With DFT (PBEsol), we obtain for monoclinic ordered Hf<sub>0.5</sub>Zr<sub>0.5</sub>N (Pm) a DOS within ~0.4 eV of E<sub>F</sub> of 0.304 states/eV per atom.